PBEsol on HSE06 geometries gives Co on Ga's site in wurtzite GaN (space group P63mc) (charge -1, spin 3/2, about C3v symmetry, nucleus: Ga with 4 N at 1.91 to 1.96 Å, 3.18 Å from the atom with the most spin, mean of 6 alike) a quadrupole coupling eQVzz/h of ⁶⁹Ga of -12.0 MHz and a net spin on the atom (in its Voronoi cell) of 0.008 electrons.